DFT results

Pt4S3Se3Te2 (Pm, monoclinic) by PBE+D3(BJ) -> electronic density of states near the Fermi level (within about 0.4 eV) 0.415 states/eV per atom
Au-Pd-Sn-Bi compound Au7Pd3Sn2Bi3 (P3m1, trigonal) by rev-vdW-DF2 -> electronic density of states near the Fermi level (within about 0.4 eV) 0.399 states/eV per atom
Hf-Ti-Ga compound Hf3Ti2Ga3 (P63/mcm, hexagonal), +2.4% biaxial strain in the (0001) plane, other dimensions held by LDA (remark: doubtful: the average over energy may be far from the value at the Fermi level itself, and can even change the other way) -> electronic density of states near the Fermi level (within about 0.4 eV) 0.948 states/eV per atom
Ta10Ge3Si3 (Fmm2), +2.4% uniaxial strain along [100], other dimensions held by LDA -> electronic density of states near the Fermi level (within about 0.4 eV) 0.390 states/eV per atom